PBEsol gives magnesium indium oxide (MgIn3O) [Pm-3m] (remark: without LO-TO splitting) a top zone-centre optical mode of 140 cm^-1.